First-principles data

tetragonal (P42/nmc) Hf0.5Zr0.5O2 with Al on 18.8% of the cation sites and compensating vacancies on 4.69% of the O sites, stress-free, one quasi-random Hf13Zr13Al6O61 cell / PBEsol (remark: not checked against measurements; the tetragonal cell is distorted, and is tetragonal only on average) / shortest edge length of the pseudo-cubic unit cell: 5.002 Å / length of the middle pseudocubic axis: 5.026 Å / largest pseudocubic lattice parameter: 5.136 Å
bare TiN(100) surface, MoOF4 adsorbed on a full inhibitor layer of acetylacetone (enol) (bound by Hacac → C5H7O2* + ½ H2; 3.4 per nm²), less one molecule per cell,, 1.78 nm² supercell / rev-vdW-DF2//r2SCAN+rVV10 (remark: not checked against measurements; its electronic state is in doubt) / energy of molecular adsorption, with negative values meaning bound: -2.81 eV
HfO₂ (hafnium oxide) in Pca2₁, fluorine dopant on an oxygen site (FO), charge 0, spin 1/2, on the O site with 3 Hf at a mean 2.10 Å, about C1 symmetry, nucleus: Hf with 6 O at 2.06 to 2.38 Å and 1 F at 2.19 Å, with the most spin / r2SCAN on HSE06 geometries (remark: this charge is never the stable one; the electron may be partly the host's own) / net spin within the atom's Voronoi cell: 0.263 electrons
tetragonal (P42/nmc) phase of Hf₀.₅Zr₀.₅O₂ doped with La on 18.8% of cation sites, with 4.69% of the O sites vacant for charge compensation, fully relaxed Hf₁₃Zr₁₃La₆O₆₁ supercell, one special quasi-random structure / LDA (remark: the same calculation in r2SCAN+rVV10 missed its lab check; the tetragonal cell is distorted, and is tetragonal only on average; nearer to cubic than to tetragonal) / mean static k value at fixed strain: 31.5 / lowest principal static dielectric constant at constant strain: 24.1 / middle principal static relative permittivity at fixed strain: 27.6 / largest principal low-frequency dielectric constant, clamped (fixed strain): 42.9
InGaZnO₄ in the R3m structure with 11.1% Si occupancy of the In positions (dopant density 1.4×10²¹ cm⁻³), Ga/Zn layer-ordered crystal, periodic neutral dopants, pristine r2SCAN cell, no SOC / TASK on r2SCAN geometries (remark: not checked against measurements) / Fermi-surface band velocity as a fraction of the undoped band's, corrected for folding by the dopant superlattice: 0.98 / spectral weight of the unfolded band at the Fermi surface: 95 % / silicon admixture in the band at the Fermi energy: 1.0 % / projected weight of the undoped band on the atom to be replaced, at the Fermi surface: 2.8 %
bare (111) face of copper, reaction HfCp(NMe2)3 → Hf(C5H5)(NMe2)2* + NMe2* (HfCp(NMe2)3 = (cyclopentadienyl)tris(dimethylamido)hafnium) at a full inhibitor layer of butylamine (bound by BuNH2 → C4H10N* + ½ H2; 6.1 per nm²), 1.48 nm² supercell, gas pressure 10 Pa / transition-state theory on rev-vdW-DF2//r2SCAN+rVV10 (remark: not checked against measurements; a surface atom is drawn up, over an unknown barrier; an inhibitor lifts off the surface, over an unknown barrier; from a constrained structure, not a true saddle; includes a rearrangement of the surface; with estimated vibrations) / log10 of the first-order rate constant for reaction of the adsorbed species, in s⁻¹, at 250 °C: -15.4
cation-deficient wurtzite GaN with 6.25% of cation sites vacant to compensate Ti on 18.8% of cation sites, zero pressure, single Ga₃₆Ti₉N₄₈ SQS realization, lowest switching path found with all atoms free to move independently, 48 f.u. / LDA (remark: not checked against measurements) / activation barrier for ferroelectric switching: 95.3 meV per formula unit
Mo in Im-3m, in shear on (123) along [11-1], other stresses relaxed / PBEsol (remark: not checked against measurements) / γ_eng at τ_peak: 24.5 %
InGaZnO₄ in a low-density amorphous state at 4.75 g/cm³, In atom (neighbours O at 2.12, 2.13, 2.27 and 2.28 Å; nearest metal Ga at 3.02 Å; 3.41 Å from the defect) with the most spin in its sphere at an O vacancy holding one H (charge 0; as H on metal; the missing O was bonded to 2 In and 1 Ga; nearest metals Ga at 1.7 Å, In at 2.7 Å, Zn at 3.3 Å, Ga at 3.3 Å and In at 3.4 Å) / LAK on r2SCAN geometries (remark: not checked against measurements; a learned potential made the glass; the isotropic part lacks core polarization) / ¹¹⁵In Fermi contact hyperfine coupling: 6936 MHz / smallest-magnitude principal value of the ¹¹⁵In hyperfine tensor: 6832 MHz / middle eigenvalue of the In-115 hyperfine matrix (ordered by magnitude): 6835 MHz / largest-magnitude principal value of the ¹¹⁵In hyperfine tensor: 7140 MHz
CH₃CH₂CH₃* dissociation to CH₃CH₂CH₂* + H* over the hexagonal MoSi₂(101̄1) surface with Si termination / r2SCAN+rVV10//rev-vdW-DF2 (remark: not checked against measurements) / reaction energy at infinite separation of the adsorbed species: -0.48 eV
Mo in place of one Si atom in the top plane of the Ru/Si-terminated CsCl-type RuSi(110) surface / r2SCAN+rVV10 on rescaled rev-vdW-DF2 geometries (remark: the same calculation in rev-vdW-DF2 missed its lab check on pure metals) / E_sub (Mo replacing Si, solid Mo and Si as references): 1.97 eV / segregation energy E_seg with respect to the same type of site at a depth of 4.2 Å (negative if this site is favoured): -0.33 eV
P adatom on free-standing monolayer 2H-MoSe₂ / dielectric-dependent range-separated hybrid r2SCAN / ground-state charge for electron chemical potential at midgap: 0.00 e / largest stable q (signed): 1 e / lower limit of the stable charge-state range: -1 e